DFT results

underdense amorphous InGaZnO4 of density 4.75 g/cm³, H atom (neighbours Zn at 1.57 Å (which has 3 O); nearest O at 2.65 and 2.70 Å) with the most spin in its sphere at interstitial H (charge 0; as H on metal; nearest metals Zn at 1.6 Å, Ga at 3.5 Å, Ga at 4.1 Å, Ga at 4.2 Å and In at 4.4 Å); r2SCAN meta-GGA (remark: a learned potential made the glass; this form is never the stable one in HSE06); A_iso(¹H) 663 MHz; A_min(¹H) (hyperfine principal value of smallest magnitude) 660 MHz; A_mid(¹H) (hyperfine principal value of intermediate magnitude) 662 MHz; ¹H HFCC (largest-magnitude principal component) 666 MHz